* TiCo$_{6}$SiGe$_{5}$ in P6mm, hexagonal: DFT (PBE) magnetic moment per atom 0.03 μB per atom
* Ni$_{4}$VLi$_{5}$O$_{10}$ in R-3m, rhombohedral: PBE+U magnetic moment per atom 0.30 μB per atom
* SnVSe$_{4}$, ultrathin sheet, +0.8% biaxial strain in its plane: DFT (PBEsol) (remark: doubtful) magnetic moment per atom 0.13 μB per atom
* ZnMn$_{2}$CdTe$_{4}$ in Pm, monoclinic: DFT (PBEsol) magnetic moment per atom 1.25 μB per atom
* CoAuCu in P3m1, at 10 GPa: rSCAN magnetic moment per atom 0.00 μB per atom
* VMn$_{2}$SbSe$_{5}$, ultrathin sheet: DFT (PBEsol) magnetic moment per atom 1.27 μB per atom
* CsCl-type cobalt monosilicide in Pm-3m, cubic: DFT (PBE) magnetic moment per atom 0.30 μB per atom
* ScMn2Sb2 in P-3m1: PW91 magnetic moment per atom 0.00 μB per atom
* Fe5Co2Ni3 in P2/m, -2% uniaxial strain along [010]: DFT (PBEsol) magnetic moment per atom 1.71 μB per atom
* CdI2-type iron diiodide, +2% uniaxial strain along [11-20]: DFT (LDA) magnetic moment per atom 0.00 μB per atom
* bismuth iron oxide in R3c, rhombohedral, +1% biaxial strain in the (10-10) plane: DFT (PBEsol) magnetic moment per atom 0.55 μB per atom [measured: BiFeO3 (perovskite): saturation moment per atom 0.01 μB (in a saturating field, 5 K, weak ferromagnetism of canted antiferromagnet, epitaxial film, SQUID magnetometry)]
* TaFe2 in P63/mmc: DFT (PBEsol) magnetic moment per atom 0.79 μB per atom
* MnPtAgF$_{6}$ in Cc, monoclinic: DFT (r2SCAN) magnetic moment per atom 0.00 μB per atom
* V$_{2}$TiMn$_{2}$O$_{8}$ in P2$_{1}$/c, monoclinic: DFT (r2SCAN) magnetic moment per atom 0.00 μB per atom
* Na2Co2SO6 in P-1: DFT (r2SCAN) magnetic moment per atom 0.00 μB per atom
* Ni$_{7}$Pd in P2/m, monoclinic, +3% biaxial strain in the (001) plane, other dimensions held: DFT (LDA) magnetic moment per atom 0.60 μB per atom
* NiAs-type chromium monoarsenide: WC magnetic moment per atom 1.14 μB per atom [measured: CrAs (zincblende, F-43m): saturation moment per atom 1.5 μB (film, 300 K, epitaxial on GaAs(001), field in plane, SQUID magnetometry)]
* FeNbTe3 in P21/m, spins ferromagnetic: PBE+D3(BJ) magnetic moment per atom 0.36 μB per atom
* CoAgAsO$_{4}$ in P2$_{1}$/c, monoclinic: DFT (r2SCAN) magnetic moment per atom 0.00 μB per atom
* TiKOSe in Pmm2, orthorhombic, on the lattice of RbTiOSe: DFT (PBE) magnetic moment per atom 0.25 μB per atom
* Mn3S2Se in I-4m2, -2.4% biaxial strain in the (001) plane: DFT (PBE) (remark: not the ground state) magnetic moment per atom 2.47 μB per atom
* InMn$_{6}$Sb in P-6m2, hexagonal, spins alternating (0001) planes: MS2 magnetic moment per atom 0.01 μB per atom
* CsFeSe2O8 in P321: PBE+U magnetic moment per atom 0.00 μB per atom
* KRuSn2O6 in P4/mmm: SCAN magnetic moment per atom 0.50 μB per atom
* AlGaMn$_{4}$C$_{2}$ in P-6m2, hexagonal: DFT (PBE) magnetic moment per atom 0.87 μB per atom
* Ba2SbVO6 in I4/mmm: PBE+U magnetic moment per atom 0.00 μB per atom
* ReMnSr$_{2}$Sb$_{4}$ in I-4m2, tetragonal, on the lattice of Sr2MnReBi4: DFT (PBE) magnetic moment per atom 0.34 μB per atom
* NiCoHfSi$_{2}$ in C2, monoclinic: DFT (PBEsol) magnetic moment per atom 0.03 μB per atom
* high-temperature hexagonal CsCuCl3 in P63/mmc, at 2 GPa: DFT (PBEsol) magnetic moment per atom 0.00 μB per atom
* NbCoAl2 in P4/mmm, spins ferromagnetic: DFT (PBE) magnetic moment per atom 0.22 μB per atom
* FeTiSr$_{2}$O$_{6}$ in Fm-3m, cubic, +3% uniaxial strain along [110]: WC (remark: doubtful) magnetic moment per atom 0.21 μB per atom
* NiFeSbBr in P3m1, trigonal, on the lattice of FeNiAsBr: DFT (LDA) magnetic moment per atom 0.50 μB per atom